DFT results

At the DFT-PBEsol level, the (100) surface of In3AsSb2 (Cmc2_1, no. 36) (t_film = 8.7 Å) shows a D(E) averaged from about 0.2 eV below to about 0.2 eV above EF of 0.377 states/eV per atom.
At the BLYP level, the (010) surface of CuNiZr2 (P2_1/m, no. 11) (t_film = 6.2 Å) shows a D(E) averaged from about 0.2 eV below to about 0.2 eV above EF of 1.073 states/eV per atom.
At the DFT (LDA) level, a thin film exposing the (101) face of PdCo2Fe2 (thickness ≈ 11 Å, indices referred to the ordered cell, Ir substituted for the outermost Co) shows a D(E) averaged from about 0.2 eV below to about 0.2 eV above EF of 0.912 states/eV per atom, a spin polarisation of the electronic states near the Fermi level of -32.21 % and a highest spin magnetic moment among all atomic sites of 3.087 μ_B.
At the DFT-HSE06 level, the (100) surface of GaAg3Pd4 (I4/mmm, no. 139) (t_film = 10.4 Å) shows a D(E) averaged from about 0.2 eV below to about 0.2 eV above EF of 0.197 states/eV per atom.
At the SG4 level, the (11-20) surface of Pt2PdSb2 (R-3m, no. 166) (t_film = 8.0 Å) shows a D(E) averaged from about 0.2 eV below to about 0.2 eV above EF of 0.516 states/eV per atom.
According to DFT-HSE06, the (110) surface of PtTa (P4/nmm, no. 129) (t_film = 14.2 Å) (remark: doubtful) has a D(E) averaged from about 0.2 eV below to about 0.2 eV above EF of 0.509 states/eV per atom.
At the DFT-r2SCAN level, the (11-20) surface of Al5CuCo (R3m, no. 160) (t_film = 7.0 Å) shows a D(E) averaged from about 0.2 eV below to about 0.2 eV above EF of 0.375 states/eV per atom, a spin polarisation of the electronic states near the Fermi level of -8.01 % and a highest spin magnetic moment among all atomic sites of 1.613 μ_B.
At the DFT-r2SCAN level, Co2Fe6N (I4/mmm, no. 139) shows a D(E) averaged from about 0.2 eV below to about 0.2 eV above EF of 0.428 states/eV per atom, a spin polarisation of the electronic states near the Fermi level of -10.10 % and a highest spin magnetic moment among all atomic sites of 2.879 μ_B.